{"formula": "monoclinic HfO2", "sg": "P21/c", "case": "Pb on Hf's site, net spin 1 μB at charge -1 and 0 μB at charge -2", "xc": "r2SCAN + one-dimensional multiphonon theory with HSE06 coupling", "remark": "one charge is never the lowest (negative U); the host also self-traps holes; other routes probably dominate; such values missed their lab check badly, and real capture can be far faster", "hole trapping cross-section at 300 K, direct multiphonon mechanism, trap charge -2 before capture [cm²]": 5.7e-21}
{"formula": "Si (silicon)", "case": "complex of a substitutional Pt dopant and Na at an interstitial site, total magnetic moment 0 μB for q = +1 and 1 μB for q = 0", "xc": "HISS + one-dimensional multiphonon theory with HSE06 coupling", "remark": "the spin is unsure; the carrier changes its orbital on the way; from an extrapolated curve; other routes probably dominate; such values missed their lab check badly, and real capture can be far faster", "direct NMP electron capture cross section, 300 K, charge state +1 [cm²]": 2.9e-24}
{"formula": "beta-gallia", "case": "substitutional C on the O site, O site with Ga coordination number 3 and average bond distance 1.91 Å, supercell moment 0 μB for charge +2, 1 μB for charge +1, metastable atomic arrangement for charge +1", "xc": "r2SCAN + one-dimensional multiphonon theory with HSE06 coupling", "remark": "one charge is never the lowest (negative U); such values missed their lab check badly, and real capture can be far faster", "direct NMP electron capture cross section, 300 K, charge state +2 [cm²]": 6.6e-14}
{"formula": "β-silicon nitride", "sg": "#176", "case": "substitutional As on the N site, N site with 3 Si ligands, mean bond length 1.74 Å, net spin moment 0 μB when the charge is 0 and 1 μB when it is -1", "xc": "r2SCAN + one-dimensional multiphonon theory with HSE06 coupling", "remark": "one charge is never the lowest (negative U); other routes probably dominate; such values missed their lab check badly, and real capture can be far faster", "hole trapping cross-section at 300 K, direct multiphonon mechanism, trap charge -1 before capture [cm²]": 3.6e-24}